Calculated properties

tetragonal BiLa₄Te₇ (P4̄m2, no. 115), neutral vacant tellurium site (Va(Te)) (site 5 of 5), 24-atom cell by PBEsol -> average DOS within approximately ±0.4 eV of the Fermi level 0.332 states/eV per atom
hexagonal AlY₆Sb₂ (P6̄2m, no. 189) by HSEsol -> calculated bandgap 0.00 eV
orthorhombic AgTeCl₃F₃ (Fmm2, no. 42) by HSE06 (remark: doubtful: it includes the strain energy of another functional's geometry) -> E_f -1.11 eV atom⁻¹
(001)-oriented orthorhombic HfIn₂O₅ surface (Cmcm, no. 63), 5.4 Å film by r2SCAN+D3(BJ) -> γ_surf 1.45 J/m^2
(110)-oriented tetragonal InCuAg₄ surface (P4/mmm, no. 123), 6.3 Å film by PBEsol -> work function Φ 4.40 eV
monoclinic Sn₄Cu₆Ag₅Ni (Pm, no. 6), neutral silver antisite on the copper site (Ag(Cu)) (next to 2 Ag, 4 Cu, 2 Ni and 4 Sn), 32-atom cell by HSEsol -> average DOS within approximately ±0.4 eV of the Fermi level 0.240 states/eV per atom
tetragonal PH₄Br (P4/nmm, no. 129), sheet, 3 layers by rVV10 (remark: doubtful) -> electron effective mass m* 0.72 m_0
monoclinic Mo₃W₂S₆Se₄ (Cm, no. 8), sheet, 1 layer by rVV10 -> cleavage energy Ecl 0.46 J/m^2